ScCuB [Cmcm] by HSE06 -> DOS within ~0.4 eV of E_F 0.257 states/eV per atom
Cu3MgZn9 [P-1, no. 2], neutral Mg_Zn (14-fold site), 26 atoms per supercell by PBEsol -> DOS within ~0.4 eV of E_F 0.285 states/eV per atom
Ag4CuRh4 [Imm2, no. 44] by r²SCAN+rVV10 -> DOS within ~0.4 eV of E_F 1.160 states/eV per atom
BaRuPtO6 [P312], neutral Cu interstitial, 27-atom cell by HSE06 (remark: doubtful: the run may have ended in a false, metastable or unconverged electronic or spin state) -> DOS within ~0.4 eV of E_F 0.090 states/eV per atom, spin polarization near the Fermi level 90.22 %